Calculated properties

Calculations on Si: silicon with 1 As and 1 B added, and 1 Si removed, in charge state +1, structure 96c257 with r²SCAN yield an energy referenced to the starting point of -0.30 eV.